Task: estimate the r2SCAN+rVV10 result for the reaction SiCl4 → SiCl3* + Cl* (dissociative adsorption) on Al(111) clean surface (surface supercell of 1.10 nm²).
Answer: TS bond length of the Si–Cl bond that is cleaved 2.20 angstrom and lower bound on the imaginary frequency of the transition state 171 cm-1